Calculated properties

| Compound | Theory | Remark | ε(0/+) − E_v [eV] | E_c − ε(0/+) [eV] | Vacuum-aligned ε(+1/0) [eV] |
|---|---|---|---|---|---|
| Mo adatom on a freestanding 2H-WSe2 monolayer | hybrid DFT (HSE06) | the same atoms are lower as another defect; such values missed their lab check | 0.97 | 1.10 | -4.50 |